{"compound": "CdHg2ZnTe2S2", "space_group": "Amm2, No. 38", "method": "vdW-DF3-opt2", "remark": "doubtful: it includes the strain energy of another functional's geometry", "energy of mixing from CdHg2ZnTe4 and CdHg2ZnS4 in the Amm2 structure [meV/atom]": 38.90}
{"compound": "Ta2WSiC4", "space_group": "P3m1, No. 156", "system": "ε_biax = -0.8% in the (0001) plane", "method": "MACE-MPA-0 (machine-learned potential)", "volume [Å³/atom]": 12.7}
{"compound": "MgZn4S3Te2", "space_group": "Imm2, No. 44", "system": "uniaxial [100] strain of +2%, laterally clamped", "method": "PET-OMat-S (machine-learned potential)", "energy relative to the unstrained cell [meV/atom]": 2.769, "uniaxial stress, positive in tension [GPa]": 1.776}
{"compound": "NiPd5", "space_group": "P-62m, No. 189", "method": "SevenNet-l3i5 (machine-learned potential)", "volume [Å³/atom]": 14.8}
{"compound": "Al5P3BiSb", "space_group": "R3m, No. 160", "method": "r²SCAN", "remark": "without LO-TO splitting", "top optical phonon [cm-1]": 443}
{"compound": "CuPb2P3", "space_group": "Imm2, No. 44", "method": "AM05", "energy of formation [eV/atom]": 0.21}
{"compound": "ZnAsInS4", "space_group": "Imma, No. 74", "method": "PET-MAD-S 1.6+D3(BJ) (machine-learned potential)", "lowest optical phonon at the zone centre (negative if imaginary) [cm⁻¹]": -39.41}
{"compound": "ZrSi2", "space_group": "Cmcm, No. 63", "system": "under uniaxial strain of +1.5% in the [100] direction", "method": "HSE06", "remark": "without LO-TO splitting", "top optical phonon [cm-1]": 447}